DFT results

gallium arsenide (GaAs), O–B defect pair (O_As–B_Ga), charge 0, spin 1/2, about C3v symmetry, nucleus: As with 4 Ga at 2.45 to 2.46 Å, 5.85 Å from the atom with the most spin, mean of 3 alike by HSE06 hybrid DFT (remark: this charge is never the stable one; the isotropic part lacks core polarization; in a test radical the isotropic part was over 25% off the all-electron value) → principal ⁷⁵As hyperfine value (smallest in size) 64.3 MHz, principal ⁷⁵As hyperfine value (middle in size) 65.5 MHz, principal ⁷⁵As hyperfine value (largest in size) 84.7 MHz